DFT results

r2SCAN+rVV10 predicts that a free-standing (-111) film of 6 cation layers cut from monoclinic (P21/c) ZrO2 (bare, doped with 2 Sm for Zr and 1 O vacancy per 44 Å² cell, dopants in the outermost cation layer) (remark: this method missed its lab check) has a segregation energy from the film's middle (negative if favorable) of -1.139 eV per Sm.
PBEsol on r2SCAN+rVV10 geometries predicts that a free-standing (100) slab of polar orthorhombic (Pca21) HfO2 with 6 cation layers (polar c axis, 1×2 surface cell (51 Å²), unpassivated, 2 Sm_Hf + 1 V_O per cell, Sm in the surface cation layer) (remark: the same calculation in r2SCAN+rVV10 missed its lab check; the doped film is only metastable; the doped film is only metastable with the dopants in the middle; includes a rearrangement of a face with the dopants in the middle) has a segregation energy from the film's middle (negative if favorable) of -0.821 eV per Sm.